Calculated properties

IrO2 [Pa-3, #205] by DFT-HSE06 → density of states within about 0.4 eV of the Fermi energy 0.537 states/eV per atom
CrCuAl2 [P4/mmm], Ni substituting for Cr, 1 in 8 by DFT-HSE06 → density of states within about 0.4 eV of the Fermi energy 0.294 states/eV per atom, spin polarization near the Fermi level -5.22 %, total magnetization of the cell 24.38 Bohr magnetons, largest atomic spin magnetic moment 3.624 Bohr magnetons
Mn5Si3-type Y5Si3, gallium substituting for silicon (Ga_Si), sublattice concentration 1/12 by v2-sregTM → density of states within about 0.4 eV of the Fermi energy 0.633 states/eV per atom
GdFe5 [P6/mmm, #191] by HSEsol → density of states within about 0.4 eV of the Fermi energy 0.470 states/eV per atom, spin polarization near the Fermi level -54.21 %, largest atomic spin magnetic moment 7.574 Bohr magnetons